Computed values

formula & functional & remark & result \\
\hline
triclinic HfZrO4(001) [baddeleyite (001)]/Ca2Ta2O7(100) heterostructure & r2SCAN+rVV10 with HSE06 band edges & - & valence-band edge of HfZrO4 above that of Ca2Ta2O7 -2.42 eV; conduction-band edge of HfZrO4 above that of Ca2Ta2O7 -0.759 eV \\
ZrMo2O8(11-1)/Lu2Si2O7(110) heterostructure & r2SCAN+rVV10 with HSE06 band edges & - & valence-band edge of ZrMo2O8 above that of Lu2Si2O7 -0.461 eV; conduction-band edge of ZrMo2O8 above that of Lu2Si2O7 -2.86 eV \\
CsF(100)/MoSe2(0001) heterostructure & r2SCAN+rVV10 with HSE06 band edges & - & valence-band edge of CsF above that of MoSe2 -1.49 eV; conduction-band edge of CsF above that of MoSe2 4.45 eV \\
R-3m Al4C3(0001) on Pn-3m Cu2O(111) & r2SCAN+rVV10 with HSE06 band edges & - & valence-band edge of Al4C3 above that of Cu2O -0.424 eV; conduction-band edge of Al4C3 above that of Cu2O -0.233 eV \\
Ba3W2O9(01-12)/Rb2PbCl6(110) heterostructure & r2SCAN+rVV10 with HSE06 band edges & - & valence-band edge of Ba3W2O9 above that of Rb2PbCl6 1.36 eV; conduction-band edge of Ba3W2O9 above that of Rb2PbCl6 4.01 eV \\
Pnma P2O5(100) on F-43m CdSe(110) & r2SCAN+rVV10 with HSE06 band edges & - & valence-band edge of P2O5 above that of CdSe -4.90 eV; conduction-band edge of P2O5 above that of CdSe 1.32 eV \\
R-3c LaAlO3(0001) on P42/mnm MgF2(101) & r2SCAN+rVV10 with HSE06 band edges & - & valence-band edge of LaAlO3 above that of MgF2 2.89 eV; conduction-band edge of LaAlO3 above that of MgF2 -1.50 eV \\
PbClF(001)/MgF2(100) heterostructure & r2SCAN+rVV10 with HSE06 band edges & - & valence-band edge of PbClF above that of MgF2 3.25 eV; conduction-band edge of PbClF above that of MgF2 -2.10 eV \\
R-3m CuAlO2(01-12) on Fm-3m CaF2(110) & r2SCAN+rVV10 with HSE06 band edges & - & valence-band edge of CuAlO2 above that of CaF2 4.57 eV; conduction-band edge of CuAlO2 above that of CaF2 -1.43 eV \\
NaF(100)/cubic CdSe(110) heterostructure & r2SCAN+rVV10 with HSE06 band edges & - & valence-band edge of NaF above that of CdSe -3.96 eV; conduction-band edge of NaF above that of CdSe 3.49 eV \\
Sr3BiN(100)/TaON(100) heterostructure & r2SCAN+rVV10 with HSE06 band edges & - & valence-band edge of Sr3BiN above that of TaON 1.87 eV; conduction-band edge of Sr3BiN above that of TaON -0.480 eV \\
InP(100)/LaSeF(10-10) heterostructure & r2SCAN+rVV10 with HSE06 band edges & - & valence-band edge of InP above that of LaSeF 0.0847 eV; conduction-band edge of InP above that of LaSeF -0.981 eV \\
Ba2NF(0001)/GdTaO4(010) heterostructure & r2SCAN+rVV10 with HSE06 band edges & 4f levels left out & valence-band edge of Ba2NF above that of GdTaO4 3.83 eV; conduction-band edge of Ba2NF above that of GdTaO4 0.0631 eV \\
CuBSe2(101)/Si(100) heterostructure & r2SCAN+rVV10 with HSE06 band edges & - & valence-band edge of CuBSe2 above that of Si -0.0408 eV; conduction-band edge of CuBSe2 above that of Si 1.19 eV \\
RbO(011)/SrZrN2(10-14) heterostructure, coincidence cell 2 & r2SCAN+rVV10 with HSE06 band edges & - & valence-band edge of RbO above that of SrZrN2 -1.00 eV; conduction-band edge of RbO above that of SrZrN2 1.35 eV \\
MgTe(10-10)/ferroelectric orthorhombic HfO2(100) heterostructure & r2SCAN+rVV10 with HSE06 band edges & - & valence-band edge of MgTe above that of HfO2 3.33 eV; conduction-band edge of MgTe above that of HfO2 0.399 eV \\